First-principles data

DFT-PBEsol run on CuAlTe2 (I-42d), -1.2% uniaxial strain along [110] finished: energy relative to the unstrained cell = 0.886 meV/atom, uniaxial stress, positive in tension = -0.849 GPa
DFT-r2SCAN run on SnSi4Ge5 (Imm2), -1% biaxial strain in the (001) plane finished: energy relative to the unstrained cell = 2.315 meV/atom, mean in-plane stress, positive in tension = -1.534 GPa
DFT-PBEsol run on anhydrite (calcium sulfate), -3% biaxial strain in the (010) plane finished: energy relative to the unstrained cell = 12.30 meV/atom, mean in-plane stress, positive in tension = -5.113 GPa
SevenNet-0 (machine-learned potential) run on zinc blende aluminum antimonide, +3% uniaxial strain along [001] finished: energy relative to the unstrained cell = 3.387 meV/atom, uniaxial stress, positive in tension = 1.230 GPa